DFT results

- amorphous HfO2 with 6.7 OH per nm², reaction O-H* + Hf(NMe2)4 → O-Hf(NMe2)3* + HNMe2 (Hf(NMe2)4 = tetrakis(dimethylamido)hafnium) at a full inhibitor layer of (diethylamino)trimethylsilane (bound by SiMe3(NEt2) + H* → SiC3H9* + C4H11N; 2.5 per nm²), less one molecule per cell,, 1.19 nm² cell, gas at 10 Pa: transition-state theory on r²SCAN+rVV10 (remark: not checked against measurements; from a constrained structure, not a true saddle; includes a rearrangement of the surface; one patch of a glass that a learned potential made; the top may be a constrained point on the way into the layer; with estimated vibrations) log10 of net reaction events per site per second at 150 °C, disregarding competing reactions 4.1, log10 of net reaction events per site per second at 250 °C, disregarding competing reactions 3.7, log10 of net reaction events per site per second at 350 °C, disregarding competing reactions 2.8
- a-SiO2 (4.1 OH/nm²), reaction O-H* + Ru(EtCp)2 → O-Ru(EtCp)* + EtCpH (Ru(EtCp)2 = bis(ethylcyclopentadienyl)ruthenium) at a full inhibitor layer of hexamethyldisilazane (bound by SiMe3(NHSiMe3) + H* → SiC3H9* + SiC3H11N; 2.8 per nm²), less one molecule per cell,, supercell area 1.45 nm², p_gas = 10 Pa: transition-state theory on optB88-vdW//r²SCAN+rVV10 (remark: not checked against measurements; one patch of a glass that a learned potential made; the slab has a lower form; with estimated vibrations) log10 of net reaction events per site per second at 150 °C, disregarding competing reactions -18.7, log10 of net reaction events per site per second at 250 °C, disregarding competing reactions -15.6, log10 of net reaction events per site per second at 350 °C, disregarding competing reactions -13.6
- amorphous Si3N4 with 4.3 NH2 and 4.3 NH per nm², reaction [CO2]H* + RuO4 → [CO2]ORuO2(OH)* at a full inhibitor layer of HCOOH (bound by HCOOH + NH2* → CHO2* + NH3; 4.3 per nm²), less one molecule per cell,, 1.16 nm² cell, gas at 10 Pa: transition-state theory on HSE06-D3(BJ)//r²SCAN+rVV10 (remark: not checked against measurements; its edge-sharing tetrahedra may be unusually reactive; one patch of a glass that a learned potential made; the slab has a lower form; with estimated vibrations) log10 of net reaction events per site per second at 150 °C, disregarding competing reactions -0.8, log10 of net reaction events per site per second at 250 °C, disregarding competing reactions -0.6, log10 of net reaction events per site per second at 350 °C, disregarding competing reactions -0.4
- pristine TiN(100), reaction SiH2I2 → SiH2I* + I* at a full inhibitor layer of aniline (bound by aniline → C6H6N* + ½ H2; 4.5 per nm²), supercell area 1.78 nm², p_gas = 10 Pa: transition-state theory on rev-vdW-DF2//r²SCAN+rVV10 (remark: not checked against measurements; from a constrained structure, not a true saddle; the product can fall back, so it assumes a further step that takes 1 s; the top may be a constrained point on the way into the layer; with estimated vibrations) log10 of net reaction events per site per second at 250 °C, disregarding competing reactions -18.4, log10 of net reaction events per site per second at 400 °C, disregarding competing reactions -17.2, log10 of net reaction events per site per second at 550 °C, disregarding competing reactions -16.4